Simulation summary

At the r²SCAN+U level, monoclinic CeAgCl6 (P21/c, no. 14) shows a shear modulus of 9 GPa and a Young's modulus of 23 GPa.
At the r²SCAN level, orthorhombic YOsAl (101) (Imma, no. 74) shows a work function of 2.94 eV.
At the r²SCAN level, fluorite-type platinum dialuminide shows a shear modulus of 45 GPa and a Young's modulus of 123 GPa.
According to r²SCAN, tetragonal Mo9Ge (P-4m2, no. 115) has a net magnetization of 0.00 μB per atom.
At the SCAN level, monoclinic Sr2LaTaO6 (P21, no. 4) shows an atomic volume of 14.8 Å³ per atom.
According to r²SCAN, monoclinic CuGaSi2N4 (Pc, no. 7) has a net magnetization of 0.00 μB per atom.
According to r²SCAN+U+rVV10, triclinic CrTiF8 (P-1, no. 2) has a D_calc of 3.17 g/cm^3 and a signed distance to the hull of all other phases (positive above) of 10 meV per atom.
At the r²SCAN+rVV10 level, monoclinic Co2NbMoS6 (C2/m, no. 12) shows an atomic volume of 16.2 Å³ per atom.
At the r²SCAN level, monoclinic CaY2Ag2O5 (P21/c, no. 14) shows a D_calc of 5.33 g/cm^3, a signed distance to the hull of all other phases (positive above) of 12 meV per atom and a cohesive energy of 5.64 eV/atom.
At the r²SCAN+rVV10 level, monoclinic Ir2MoO7 (P21/c, no. 14) shows an atomic volume of 11.1 Å³ per atom.
At the r²SCAN level, Ca2MgS3 (C2/m) shows a net magnetization of 0.00 μB per atom.
According to r²SCAN, trigonal BaSc2Sn3 (P-3m1, no. 164) has a ΔH_f of -0.61 eV/atom.
According to diffusion Monte Carlo on cohesion (with LDA's fixed nodes), rhombohedral Cs6Ba2CaI12 (R-3, no. 148) has an E_coh (DMC) of 3.22 eV/atom.
According to r²SCAN, monoclinic Be4SiN4 (Cm, no. 8) has a D_calc of 2.96 g/cm^3, a signed distance to the hull of all other phases (positive above) of 41 meV per atom and a cohesive energy of 5.59 eV/atom.
According to r²SCAN, trigonal Mn4Co4Ni (P-3m1, no. 164) has a D_calc of 7.70 g/cm^3, a signed distance to the hull of all other phases (positive above) of 226 meV per atom, a cohesive energy of 4.04 eV/atom and a N(E_F) of 0.59 per eV per atom.
At the r²SCAN+U level, monoclinic AlWO4 (C2/m, no. 12) shows a shear modulus of 153 GPa and a Young's modulus of 385 GPa.